With DFT (PBE), we obtain for Co8IrAg2Cu (Pm, no. 6) (remark: doubtful: it includes the strain energy of another functional's geometry) an energy of mixing ΔE_mix (reference states: Co9Ag2Cu and Ir9Ag2Cu, both in space group Pm) of -1.921 meV atom⁻¹.